Li2TiMoO6 (R3) by r²SCANh (remark: without LO-TO splitting) => ω_max(Γ) 923 cm-1